Computed values

We ran r2SCAN on a Ga atom (bonded to 4 O; to 5 O without the defect; 2.21 Å from the defect) at an O vacancy (charge +2; the missing O was bonded to 1 In and 2 Ga; nearest metals Ga at 1.7 Å, Ga at 2.2 Å, In at 2.3 Å, Zn at 3.1 Å and In at 3.3 Å) in a-In–Ga–Zn–O with cation ratio In:Ga:Zn = 2:1:1 (remark: not checked against measurements; a learned potential made the glass; includes a lasting rearrangement of the glass; without the cell's charged background, about 0.2 eV higher per unit of positive charge; with the core hole its sign may differ) and found that its initial-state Ga 1s binding energy relative to the average for gallium in the defect-free film is 0.12 eV and its initial-state Ga 1s core-level binding energy shift relative to the same atom in the defect-free structure is 0.35 eV.

We ran r2SCAN on a Ga atom (bonded to 4 O; 3.56 Å from the defect) at an O vacancy holding one H (charge +1; as H on metal; the missing O was bonded to 3 In; nearest metals In at 2.0 Å, In at 2.1 Å, In at 2.4 Å, Ga at 3.1 Å and Zn at 3.3 Å) in a-In–Ga–Zn–O with cation ratio In:Ga:Zn = 2:3:1 (remark: not checked against measurements; a learned potential made the glass; without the cell's charged background, about 0.2 eV higher per unit of positive charge; with the core hole its sign may differ) and found that its initial-state Ga 1s binding energy relative to the average for gallium in the defect-free film is -0.05 eV and its initial-state Ga 1s core-level binding energy shift relative to the same atom in the defect-free structure is 0.00 eV.

When a Ga atom (with a share of the trapped electrons; neighbours O at 1.88, 1.95, 2.03 and 2.09 Å; nearest metal Ga at 2.41 Å; 2.56 Å from the defect) at interstitial H (charge -1; as a hydroxyl; nearest metals Ga at 2.4 Å, Ga at 2.6 Å, Ga at 2.7 Å, Zn at 3.0 Å and Ga at 3.2 Å) in amorphous Ga-Zn-O with Ga:Zn = 5:1 is calculated with r2SCAN (remark: not checked against measurements; a learned potential made the glass; metals trap two of the electrons; without the cell's charged background, about 0.2 eV higher per unit of positive charge; with the core hole its sign may differ), the initial-state Ga 1s binding energy relative to the average for gallium in the defect-free film is -0.19 eV and the initial-state Ga 1s core-level binding energy shift relative to the same atom in the defect-free structure is -0.01 eV.

We ran r2SCAN on a Ga atom (bonded to 4 O; 3.99 Å from the defect) at an O vacancy holding one H (charge +1; as H on metal; the missing O was bonded to 1 Ga and 3 Zn; nearest metals Zn at 1.8 Å, Zn at 1.8 Å, Zn at 2.2 Å, Ga at 2.7 Å and Zn at 3.3 Å) in a-In–Ga–Zn–O with cation ratio In:Ga:Zn = 1:1:2 (remark: not checked against measurements; a learned potential made the glass; without the cell's charged background, about 0.2 eV higher per unit of positive charge; with the core hole its sign may differ) and found that its initial-state Ga 1s binding energy relative to the average for gallium in the defect-free film is -0.06 eV and its initial-state Ga 1s core-level binding energy shift relative to the same atom in the defect-free structure is 0.12 eV.

When a Ga atom (bonded to 4 O; 3.85 Å from the defect) at an O vacancy (charge +2; the missing O was bonded to 2 In and 1 Ga; nearest metals In at 2.5 Å, Ga at 2.6 Å, In at 2.6 Å, In at 3.2 Å and In at 3.5 Å) in a-In–Ga–Zn–O with cation ratio In:Ga:Zn = 4:1:1 is calculated with r2SCAN (remark: not checked against measurements; a learned potential made the glass; without the cell's charged background, about 0.2 eV higher per unit of positive charge; with the core hole its sign may differ), the initial-state Ga 1s binding energy relative to the average for gallium in the defect-free film is -0.03 eV and the initial-state Ga 1s core-level binding energy shift relative to the same atom in the defect-free structure is 0.34 eV.

When a Ga atom (bonded to 4 O; 3.17 Å from the defect) at an O vacancy with two H 3.4 and 5.8 Å away (charge +2; as one H on metal and a hydroxyl; the missing O was bonded to 2 Ga and 1 Zn; the metals nearest to the vacant site are Ga at 1.7 Å, Ga at 2.0 Å, Zn at 2.2 Å, Ga at 3.3 Å and Zn at 3.4 Å) in amorphous Ga-Zn-O with Ga:Zn = 2:1 is calculated with r2SCAN (remark: not checked against measurements; a learned potential made the glass; includes a lasting rearrangement of the glass; without the cell's charged background, about 0.2 eV higher per unit of positive charge; with the core hole its sign may differ), the initial-state Ga 1s binding energy relative to the average for gallium in the defect-free film is 0.03 eV and the initial-state Ga 1s core-level binding energy shift relative to the same atom in the defect-free structure is 0.06 eV.

We ran r2SCAN on a Ga atom (bonded to 4 O; 2.43 Å from the defect) at interstitial H (charge -1; as a hydroxyl; nearest metals Zn at 2.4 Å, Ga at 2.4 Å, Ga at 2.6 Å, Ga at 2.8 Å and Zn at 3.1 Å) in a-In–Ga–Zn–O with cation ratio In:Ga:Zn = 1:3:6 (remark: not checked against measurements; a learned potential made the glass; metals trap two of the electrons, and in HSE06 such forms are almost never as stable as charge +1; without the cell's charged background, about 0.2 eV higher per unit of positive charge; with the core hole its sign may differ) and found that its initial-state Ga 1s binding energy relative to the average for gallium in the defect-free film is 0.04 eV and its initial-state Ga 1s core-level binding energy shift relative to the same atom in the defect-free structure is 0.03 eV.

When a Ga atom (with a share of the trapped electrons; neighbours O at 1.86, 1.87, 2.03 and 2.28 Å; nearest metal Ga at 2.40 Å; 3.0 Å from the defect) at interstitial H (charge -1; as a hydroxyl; nearest metals Ga at 2.3 Å, Ga at 2.3 Å, Ga at 2.4 Å, Ga at 2.5 Å and Ga at 2.9 Å) in amorphous Ga2O3 is calculated with r2SCAN (remark: not checked against measurements; a learned potential made the glass; metals trap two of the electrons; includes a lasting rearrangement of the glass; without the cell's charged background, about 0.2 eV higher per unit of positive charge; with the core hole its sign may differ), the initial-state Ga 1s binding energy relative to the average for gallium in the defect-free film is -0.28 eV and the initial-state Ga 1s core-level binding energy shift relative to the same atom in the defect-free structure is 0.20 eV.

When a Ga atom (bonded to 4 O; 3.20 Å from the defect) at an O vacancy with one H 2.2 Å away (charge -1; as H on metal; the missing O was bonded to 1 In and 3 Zn; the metals nearest to the vacant site are Zn at 1.5 Å, In at 1.9 Å, Zn at 2.4 Å, Zn at 2.5 Å and Zn at 3.7 Å) in amorphous In-Ga-Zn oxide (In:Ga:Zn = 2:1:2) is calculated with r2SCAN (remark: not checked against measurements; a learned potential made the glass; metals trap two of the electrons, and in HSE06 such forms are almost never as stable as charge +1; without the cell's charged background, about 0.2 eV higher per unit of positive charge; with the core hole its sign may differ), the initial-state Ga 1s binding energy relative to the average for gallium in the defect-free film is 0.09 eV and the initial-state Ga 1s core-level binding energy shift relative to the same atom in the defect-free structure is 0.10 eV.

When a Ga atom (bonded to 5 O; 2.37 Å from the defect) at interstitial H (charge -1; as a hydroxyl; nearest metals Ga at 2.4 Å, Zn at 2.5 Å, Ga at 2.8 Å, In at 2.8 Å and Zn at 3.0 Å) in a-In–Ga–Zn–O with cation ratio In:Ga:Zn = 1:4:1 is calculated with r2SCAN (remark: not checked against measurements; a learned potential made the glass; metals trap two of the electrons, and in HSE06 such forms are almost never as stable as charge +1; without the cell's charged background, about 0.2 eV higher per unit of positive charge; with the core hole its sign may differ), the initial-state Ga 1s binding energy relative to the average for gallium in the defect-free film is -0.10 eV and the initial-state Ga 1s core-level binding energy shift relative to the same atom in the defect-free structure is -0.07 eV.

We ran r2SCAN on a Ga atom (neighbours O at 1.82, 1.86, 1.87 and 1.93 Å; nearest metal Ga at 2.88 Å; 2.46 Å from the defect) at interstitial H (charge +1; as a hydroxyl; nearest metals Ga at 2.5 Å, In at 2.6 Å, Ga at 2.6 Å, Ga at 2.7 Å and In at 2.8 Å) in amorphous In-Ga-O with In:Ga = 1:5 (remark: not checked against measurements; a learned potential made the glass; without the cell's charged background, about 0.2 eV higher per unit of positive charge; with the core hole its sign may differ) and found that its initial-state Ga 1s binding energy relative to the average for gallium in the defect-free film is 0.91 eV and its initial-state Ga 1s core-level binding energy shift relative to the same atom in the defect-free structure is 0.57 eV.

We ran r2SCAN on a Ga atom (with a share of the trapped electrons; neighbours O at 1.89, 1.93 and 1.96 Å; nearest metal Ga at 2.63 Å; 1.49 Å from the defect) at an O vacancy (charge 0; the missing O was bonded to 3 Ga; nearest metals Ga at 1.5 Å, Ga at 1.5 Å, Ga at 2.4 Å, Ga at 3.0 Å and Ga at 3.0 Å) in amorphous In-Ga-O with In:Ga = 1:2 (remark: not checked against measurements; a learned potential made the glass; with the core hole its sign may differ) and found that its initial-state Ga 1s binding energy relative to the average for gallium in the defect-free film is 0.63 eV and its initial-state Ga 1s core-level binding energy shift relative to the same atom in the defect-free structure is 0.20 eV.

We ran r2SCAN on a Ga atom (bonded to 4 O; to 5 O without the defect; 3.60 Å from the defect) at an O vacancy (charge +2; the missing O was bonded to 1 In and 2 Ga; nearest metals In at 1.9 Å, Ga at 2.2 Å, Ga at 2.7 Å, Ga at 3.4 Å and Ga at 3.5 Å) in a-In–Ga–Zn–O with cation ratio In:Ga:Zn = 3:2:1 (remark: not checked against measurements; a learned potential made the glass; includes a lasting rearrangement of the glass; without the cell's charged background, about 0.2 eV higher per unit of positive charge; with the core hole its sign may differ) and found that its initial-state Ga 1s binding energy relative to the average for gallium in the defect-free film is 0.32 eV and its initial-state Ga 1s core-level binding energy shift relative to the same atom in the defect-free structure is 0.22 eV.

We ran r2SCAN on a Ga atom (bonded to 4 O; 3.21 Å from the defect) at an O vacancy with one H 2.1 Å away (charge -1; as H on metal; the missing O was bonded to 1 Ga and 2 Zn; the metals nearest to the vacant site are Ga at 1.4 Å, Zn at 1.7 Å, Zn at 1.7 Å, Zn at 2.9 Å and Ga at 3.2 Å) in amorphous Ga-Zn-O with Ga:Zn = 1:5 (remark: not checked against measurements; a learned potential made the glass; metals trap two of the electrons, and in HSE06 such forms are almost never as stable as charge +1; without the cell's charged background, about 0.2 eV higher per unit of positive charge; with the core hole its sign may differ) and found that its initial-state Ga 1s binding energy relative to the average for gallium in the defect-free film is -0.07 eV and its initial-state Ga 1s core-level binding energy shift relative to the same atom in the defect-free structure is -0.16 eV.

When a Ga atom (bonded to 5 O; 3.78 Å from the defect) at interstitial H (charge -1; as H on metal; nearest metals In at 1.8 Å, In at 1.9 Å, In at 2.9 Å, In at 3.0 Å and Ga at 3.7 Å) in amorphous In-Ga-O with In:Ga = 2:1 is calculated with r2SCAN (remark: not checked against measurements; a learned potential made the glass; usually not the lowest form at this charge; without the cell's charged background, about 0.2 eV higher per unit of positive charge; with the core hole its sign may differ), the initial-state Ga 1s binding energy relative to the average for gallium in the defect-free film is 0.10 eV and the initial-state Ga 1s core-level binding energy shift relative to the same atom in the defect-free structure is -0.16 eV.

We ran r2SCAN on a Ga atom (bonded to 5 O; to 4 O without the defect; 3.69 Å from the defect) at interstitial H (charge -1; as a hydroxyl; nearest metals Zn at 2.3 Å, In at 2.5 Å, Zn at 2.6 Å, In at 2.8 Å and In at 2.8 Å) in a-In–Ga–Zn–O with cation ratio In:Ga:Zn = 2:1:3 (remark: not checked against measurements; a learned potential made the glass; it may ionize in a larger cell; metals trap two of the electrons, and in HSE06 such forms are almost never as stable as charge +1; without the cell's charged background, about 0.2 eV higher per unit of positive charge; with the core hole its sign may differ) and found that its initial-state Ga 1s binding energy relative to the average for gallium in the defect-free film is 0.11 eV and its initial-state Ga 1s core-level binding energy shift relative to the same atom in the defect-free structure is 0.07 eV.

When a Ga atom (bonded to 4 O; 3.80 Å from the defect) at interstitial H (charge -1; as a hydroxyl; nearest metals Zn at 2.4 Å, Zn at 2.5 Å, Ga at 2.6 Å, Ga at 2.7 Å and Zn at 2.7 Å) in amorphous Ga-Zn-O with Ga:Zn = 1:1 is calculated with r2SCAN (remark: not checked against measurements; a learned potential made the glass; metals trap two of the electrons; includes a lasting rearrangement of the glass; without the cell's charged background, about 0.2 eV higher per unit of positive charge; with the core hole its sign may differ), the initial-state Ga 1s binding energy relative to the average for gallium in the defect-free film is 0.18 eV and the initial-state Ga 1s core-level binding energy shift relative to the same atom in the defect-free structure is -0.12 eV.

We ran r2SCAN on a Ga atom (bonded to 5 O; 3.73 Å from the defect) at an O vacancy holding one H (charge +1; as H on metal; the missing O was bonded to 2 Ga and 2 Zn; nearest metals Zn at 1.7 Å, Ga at 1.9 Å, Ga at 2.3 Å, Zn at 2.4 Å and Ga at 3.4 Å) in amorphous In-Ga-Zn oxide (In:Ga:Zn = 1:3:2) (remark: not checked against measurements; a learned potential made the glass; without the cell's charged background, about 0.2 eV higher per unit of positive charge; with the core hole its sign may differ) and found that its initial-state Ga 1s binding energy relative to the average for gallium in the defect-free film is 0.26 eV and its initial-state Ga 1s core-level binding energy shift relative to the same atom in the defect-free structure is 0.25 eV.

We ran r2SCAN on a Ga atom (bonded to 4 O; 3.26 Å from the defect) at an O vacancy (charge 0; the missing O was bonded to 1 In, 1 Ga and 1 Zn; nearest metals Ga at 1.6 Å, Zn at 1.8 Å, In at 2.5 Å, Zn at 3.2 Å and Ga at 3.3 Å) in a-In–Ga–Zn–O with cation ratio In:Ga:Zn = 1:2:1 (remark: not checked against measurements; a learned potential made the glass; with the core hole its sign may differ) and found that its initial-state Ga 1s binding energy relative to the average for gallium in the defect-free film is 0.37 eV and its initial-state Ga 1s core-level binding energy shift relative to the same atom in the defect-free structure is -0.03 eV.

We ran r2SCAN on a Ga atom (bonded to 4 O; 3.23 Å from the defect) at interstitial H (charge +1; as a hydroxyl; nearest metals Ga at 2.5 Å, Ga at 2.5 Å, In at 2.8 Å, In at 2.8 Å and Ga at 3.2 Å) in am-InGaZnO4 (remark: not checked against measurements; a learned potential made the glass; includes a lasting rearrangement of the glass; without the cell's charged background, about 0.2 eV higher per unit of positive charge; with the core hole its sign may differ) and found that its initial-state Ga 1s binding energy relative to the average for gallium in the defect-free film is 0.08 eV and its initial-state Ga 1s core-level binding energy shift relative to the same atom in the defect-free structure is -0.16 eV.

When a Ga atom (bonded to 4 O; 3.63 Å from the defect) at interstitial H (charge -1; as H on metal; nearest metals Zn at 1.6 Å, Zn at 1.7 Å, Zn at 2.9 Å, Zn at 3.1 Å and Ga at 3.2 Å) in amorphous Ga-Zn-O with Ga:Zn = 1:2 is calculated with r2SCAN (remark: not checked against measurements; a learned potential made the glass; usually not the lowest form at this charge; without the cell's charged background, about 0.2 eV higher per unit of positive charge; with the core hole its sign may differ), the initial-state Ga 1s binding energy relative to the average for gallium in the defect-free film is -0.41 eV and the initial-state Ga 1s core-level binding energy shift relative to the same atom in the defect-free structure is -0.08 eV.

When a Ga atom (bonded to 4 O; 2.56 Å from the defect) at an O vacancy (charge +2; the missing O was bonded to 2 In and 1 Ga; nearest metals Ga at 2.3 Å, In at 2.5 Å, In at 2.5 Å, Ga at 2.6 Å and In at 2.9 Å) in amorphous In-Ga-O with In:Ga = 3:1 is calculated with r2SCAN (remark: not checked against measurements; a learned potential made the glass; without the cell's charged background, about 0.2 eV higher per unit of positive charge; with the core hole its sign may differ), the initial-state Ga 1s binding energy relative to the average for gallium in the defect-free film is 0.54 eV and the initial-state Ga 1s core-level binding energy shift relative to the same atom in the defect-free structure is 0.53 eV.